DFT results

Ag3Cu4Pt (#25), (100) plane strained biaxially by +1.5% by DFT-LDA => theoretical band gap 0.00 eV
AgCu2InPd2 (#187), under 12 GPa by r2SCAN meta-GGA => lattice parameter a 4.277 Å, cell length c 5.360 Å, volumetric mass density 11.00 g/cm³, average nearest-neighbor distance 2.539 Å, smallest first-neighbour distance of indium 2.469 Å, d_max from In to its first coordination shell 2.810 Å
ilmenite-type O3SnZn, uniaxial strain ∥ [0001]: -3% by mBJ => electron effective mass m* 0.31 m₀
Pt2VS6 (C2/m) by rVV10 => ΔHf -0.56 eV/atom
Ag2RuBr6 (R-3) by r2SCAN+rVV10 => cell volume per atom 26.1 Å^3/atom
Pd2Sn3U (#191) by DFT (PBEsol) (remark: not the ground state) => magnetic moment 0.48 Bohr magnetons per atom
NbPd6Cu (Amm2) by HSE06 hybrid DFT => electronic density of states near the Fermi level (within about 0.4 eV) 0.478 states/eV per atom
RuBi2 (Pnnm) by HSE06 hybrid DFT => cell volume per atom 23.5 Å^3/atom
GaMgNi2 (#221) by r2SCAN+rVV10 (remark: doubtful) => total energy with respect to the Fm-3m-ordered phase 9.594 meV per atom
MnNiGe (P63/mmc) by r2SCAN-L (remark: doubtful: it includes the strain energy of another functional's geometry) => ΔHf -0.21 eV/atom
Be8HfTa3 (#69) by PET-OMat-S (machine-learned potential) => VRH shear modulus G 139.7 GPa, modulus of elasticity (Hill average) 321.9 GPa, νH 0.152, polycrystalline longitudinal sound velocity 6.058 km s⁻¹, transverse acoustic velocity vT in polycrystalline form 3.881 km s⁻¹, Debye temperature from elastic constants 557.0 K
O6ScTaZr (#163) by TPSS => electron effective mass m* 1.35 m₀